Simulation summary

crystal, space group, method, energy of formation [eV per atom]
FeCo2Pt5Ni2, P2/m, r2SCAN meta-GGA, -0.19